{"formula": "Nb2V3Al", "sg": "P63/mmc", "case": "(10-10) surface plane, t_film = 4.2 Å", "xc": "DFT-PBEsol", "γ_surf [J/m²]": 2.82}
{"formula": "ScRu4Sn6", "sg": "I-42m", "case": "(001) surface plane, t_film = 14.6 Å", "xc": "DFT-r2SCAN", "γ_surf [J/m²]": 1.55}